Computed values

antipolar orthorhombic (Pbca) Hf0.5Zr0.5O2 with Al on 6.25% of the cation sites and compensating vacancies on 1.56% of the O sites, clamped to the polar phase's (111) plane at +3% biaxial strain, in its own lowest orientation, one quasi-random Hf15Zr15Al2O63 cell / DFT (r2SCAN) (remark: not checked against measurements) / shortest pseudocubic lattice parameter: 5.083 Å / middle pseudocubic lattice parameter: 5.126 Å / longest edge of the pseudocubic cell: 5.284 Å
bare monoclinic HfO2(-111), Cl atom (bonded to 2 Hf of the surface) of reacted Si2Cl6 (split into Cl4Si2 (on Hf and O) and 2 × Cl (on Hf)), coverage 0.76 per nm² / HSE06 ΔSCF on r2SCAN+rVV10 geometries (remark: its lab check passed, but had no case like this; other products may be lower) / Cl 2p3/2 core ionization energy (relative to the vacuum level of the surface with no adsorbate, calibrated using one experimental peak): 203.46 eV
bare Mo(110) surface, reaction HBpin → B(pin)* + H* (HBpin = pinacolborane), supercell area 1.12 nm², p_gas = 10 Pa / transition-state theory on rev-vdW-DF2//r2SCAN+rVV10 (remark: this method missed its lab check on sticking probabilities) / base-10 logarithm of the unimolecular rate constant from the adsorbed state in s⁻¹ at 250 °C: 12.9 / log10 of the reverse rate constant in s⁻¹ at 250 °C: 10.3 / log10 of the reactive sticking coefficient at 250 °C: 0.0
a-InGaZnO (In:Ga:Zn = 2:1:1), In atom (bonded to 6 O at 2.11 to 2.44 Å) (the lower in coupling of 2 such), quenched structure 4, no defects / HSE06 on r2SCAN geometries (remark: such values missed their lab check, which had only other elements; a learned potential made the glass) / nuclear quadrupole interaction constant C_Q(¹¹⁵In): -164 MHz
a-SiO2 (4.1 OH/nm²), reaction O-H* + Ru(acac)2(CO)2 → O-Ru(acac)(CO)2* + Hacac (Ru(acac)2(CO)2 = bis(acetylacetonato)dicarbonylruthenium) at a full inhibitor layer of acetic acid (bound by AcOH + OH* → C2H3O2* + H2O; 3.4 per nm²), less one molecule per cell,, cell footprint 1.45 nm² / r2SCAN+rVV10 (remark: not checked against measurements; one patch of a glass that a learned potential made; the slab has a lower form) / energy of the transition state with respect to the separated reactants: 0.39 eV / E_a from the adsorbed state: 1.38 eV / inhibitor-induced shift in transition-state energy (inhibited minus uninhibited surface, each at its best site): 0.60 eV / ΔE, separated reactants → adsorbed products: -0.44 eV / ΔE_r for non-interacting reactants going to non-interacting products: 0.74 eV
melt-quenched amorphous InGaZnO4 (quench rate 270 K/ps), H atom (neighbours In at 1.92 Å (which has 3 O), In at 1.93 Å (4 O); nearest O at 2.59 and 2.63 Å) at an O vacancy holding one H (charge 0; as H on metal; the missing O was bonded to 2 In and 1 Zn; nearest metals In at 1.8 Å, In at 2.0 Å, In at 2.6 Å, Ga at 3.2 Å and Ga at 3.3 Å) / DFT (r2SCAN) (remark: a learned potential made the glass; this form is never the stable one in HSE06) / s-projected atomic spin population (PAW sphere): 0.017 electrons
CH3N* → CH2N* + H* on the Si-terminated C54-TiSi2(111) surface / harmonic transition-state theory on optB88-vdW//rev-vdW-DF2 (remark: the same calculation in rev-vdW-DF2 missed its lab check on barriers) / base-10 logarithm of the forward reaction rate constant in s⁻¹ at 200 °C: 1.3 / base-10 logarithm of the forward reaction rate constant in s⁻¹ at 300 °C: 3.3 / base-10 logarithm of the forward reaction rate constant in s⁻¹ at 400 °C: 4.7 / log10 of the backward rate constant in site⁻¹ s⁻¹ at 300 °C and unit coverages: 8.4
bixbyite In2O3 (space group Ia-3), B migration by the interstitial mechanism, path: the lowest for long-range travel, charge +3 / hybrid DFT (HSE06) (remark: a rival form or path lies close; not checked against measurements) / ΔP_min, lowest principal value of the transition-state elastic dipole tensor less the orientational average of the ground-state one (P > 0 for expansion): -10.1 eV / intermediate principal component of the activation elastic dipole, saddle point minus orientation-averaged ground state (positive if it expands the crystal): 0.9 eV / largest principal value of the saddle-point elastic dipole tensor relative to the orientationally averaged ground-state dipole tensor (positive for lattice expansion): 5.6 eV
gas-phase dissociative ionization e⁻ + AlCl(NEt2) → AlCl + NEt2⁺ (rearranged) + 2 e⁻ / CCSD(T)//ωB97X-D3(BJ) (remark: not checked against measurements) / thermochemical threshold at 0 K: 7.00 eV
OH/H-terminated Si(100)-(2×1) (one of each per dimer, all OH on the same side of the dimer row), C atom (in C11H24N3Zr; bonded to 3 H and N; C-N 1.47 Å; one of 4 alike) of reacted ZrCp(NMe2)3 (turned into C11H24N3Zr (with H from the slab, on O)), θ = 0.85 nm⁻² / HSE06 ΔSCF on r2SCAN+rVV10 geometries (remark: its lab check passed, but had no case like this; other products may be lower) / C 1s core ionization energy (relative to the vacuum level of the surface with no adsorbate, calibrated using one experimental peak): 290.41 eV
electron-impact ion-pair formation from gas-phase RhH(PF3)4 yielding RhH(PF3)3⁺ and PF3⁻ / B2GP-PLYP-D3(BJ)//ωB97X-D3(BJ) (remark: not checked against measurements) / thermochemical threshold at 0 K: 10.51 eV
gaseous FeCpEt(CO)⁻, doublet, rearranged, anion of: carbonyl(cyclopentadienyl)(ethyl)iron / PBE0-D3(BJ)//ωB97X-D3(BJ) / relative electronic energy of the quartet state (doublet = 0): 0.29 eV
pristine TiN(100), reaction HfCp2Me2 → Hf(C5H5)2Me* + Me* (HfCp2Me2 = bis(cyclopentadienyl)dimethylhafnium), supercell area 1.16 nm², p_gas = 10 Pa / transition-state theory on rev-vdW-DF2//r2SCAN+rVV10 (remark: this method missed its lab check on sticking probabilities; the product can fall back, so it assumes a further step that takes 1 s) / log10 of the net rate per site in s⁻¹ at 150 °C, for this reaction in the absence of competing ones: -13.8 / log10 of the net rate per site in s⁻¹ at 250 °C, for this reaction in the absence of competing ones: -13.7 / log10 of the net rate per site in s⁻¹ at 350 °C, for this reaction in the absence of competing ones: -13.6 / log10 of the net rate per site in s⁻¹ at 450 °C, for this reaction in the absence of competing ones: -13.5
Sb in place of one Ti atom 1.3 Å below the Al-terminated γ-TiAl(110) surface, indices of the four-atom cell / RPBE on rescaled rev-vdW-DF2 geometries (remark: the same calculation in rev-vdW-DF2 missed its lab check on pure metals) / energy change on replacing one titanium atom with antimony drawn from gaseous SbH3 less 3/2 H2, the removed atom going to solid titanium: -0.94 eV / segregation energy E_seg with respect to the same type of site at a depth of 4.2 Å (negative if this site is favoured): -0.96 eV
reaction POF3* → PF3* + O* on Ir(111) precovered with 2.9 PF3 per nm², 1.03 nm² of surface per periodic cell / optB88-vdW//rev-vdW-DF2 (remark: the same calculation in rev-vdW-DF2 missed its lab check on clean surfaces' barriers) / activation energy from the adsorbed reactant: 0.04 eV / reverse barrier referenced to the products adsorbed separately: 0.74 eV / change in transition-state energy from the clean surface, with both energies relative to the gas: -0.14 eV
cleavage of the Si–N bond of the silicon nitride cluster model Si(NHSiH3)F2-NHSiH3 by H3PO4 in aqueous solution, explicit solvation by 3 further H2O, 1 mol dm⁻³ etchant, by an associative mechanism / ωB97M-V/SMD//B3LYP-D4 (remark: this method missed its lab check) / Gibbs free energy of association of the separated reactants into the reactant complex at 25 °C: 29.0 kJ mol⁻¹ / ΔG‡(TS1) vs. separated reactants (Si–O formation, 25 °C): 33.3 kJ mol⁻¹ / G(first intermediate, adduct) − G(separated reactants) at 25 °C: 31.6 kJ mol⁻¹ / ΔG‡ of TS2 (2 H transfers) measured from the separated reactants at 25 °C: 35.4 kJ mol⁻¹ / second-intermediate free energy referenced to the free reactants (adduct, 25 °C): -2.7 kJ mol⁻¹ / ΔG(separated reactants → Si-N cleavage TS3) at 25 °C: 12.2 kJ mol⁻¹